Computed values

clean W(110), reaction SiPh(OMe)3 → C9H13O3Si* + H* (by C-H scission; SiPh(OMe)3 = trimethoxy(phenyl)silane), supercell area of 1.13 nm²; rev-vdW-DF2//r²SCAN+rVV10 (remark: not checked against measurements); reaction energy to the adsorbed products, relative to the separated reactants: -4.15 eV
the reaction H2* → 2 H* on Rh(111) precovered with 9.9 CO per nm², 1.01 nm² cell; r²SCAN+rVV10//rev-vdW-DF2 (remark: not checked against measurements; the slab's lower magnetic state isn't used); energy change of the surface reaction, each species adsorbed on its own: -0.55 eV
tmeda adsorbed on Co(0001), tmeda: tetramethylethylenediamine; r²SCAN+rVV10//rev-vdW-DF2 (remark: the same calculation in rev-vdW-DF2 missed its lab check); chemisorption or physisorption energy (negative if bound): -1.78 eV; ΔE_f (vs. CH4(g), NH3(g), H2(g)): 4.70 eV
β-Si3N4(0001) with 6.0 NH2 and 6.0 NH per nm², Cl atom (bonded to Si; one of 2 alike) of intact adsorbed SiCl4, coverage 0.67 per nm²; HSE06 ΔSCF on r²SCAN+rVV10 geometries (remark: not checked against measurements); ΔBE(Cl 2p3/2) vs. Cl bonded to Si in SiCl4(g): -3.13 eV
Y,Ce-codoped polar orthorhombic (Pca2_1) Hf0.5Zr0.5O2 with Y on 12.5% and Ce on 6.25% of the cation sites and compensating vacancies on 3.12% of the O sites, zero stress, single Hf13Zr13Y4Ce2O62 SQS, single domain, axis 1 ∥ long axis, axis 3 ∥ P (fluorite reference); DFT (PBEsol) (remark: not checked against measurements; the polar phase is strongly distorted; a more distorted form of the stress-free polar phase is lower; functionals disagree widely); piezoelectric tensor component d33: -1.5 pm/V; clamped-film piezoelectric coefficient d33,f along c: -0.88 pm/V
gaseous Al(OiPr)3, name: triisopropoxoaluminium; ωB97M-V//ωB97X-D3(BJ); E(cation, optimized) − E(cation, neutral geometry): -0.69 eV
the aqueous conversion of [Ge(C6H4O2)(OH)2(H2O)] (trigonal bipyramidal, singlet, ligand bound by 2 phenolic O) to [Ge(C6H4O2)(OH)2] (tetrahedral, singlet, ligand bound by 2 phenolic O), balanced by liquid water; ligand, in any protonation state: catecholate; PBE0-D3(BJ)/SMD//B3LYP-D4 with no outer waters (remark: not checked against measurements); standard-state Gibbs free energy change (25 °C): 5.9 kJ/mol
In-Ga-Zn oxide (amorphous, 10:1:1 metal atomic ratio), O atom (neighbours Zn at 2.01 Å (which has 5 O), In at 2.12 Å (5 O), In at 2.19 Å (6 O), In at 2.24 Å (6 O); 2.55 Å from the defect) at an O vacancy holding one H (charge +1; as H on metal; the missing O was bonded to 4 In; nearest metals In at 2.0 Å, In at 2.3 Å, In at 2.6 Å, In at 2.7 Å and Ga at 3.4 Å); HSE06 ΔSCF on r²SCAN geometries (remark: not checked against measurements; a learned potential made the glass; without the cell's charged background, about 0.2 eV higher per unit of positive charge); O 1s chemical shift in binding energy, referenced to the average of all O sites in the defect-free film: -0.12 eV